trigonal intermetallic Ni2Ga2Sn (No. 164) | r2SCAN | formation energy -0.24 eV/atom
tetragonal intermetallic Ta3NbW2 (No. 123) | LDA | formation energy -0.06 eV/atom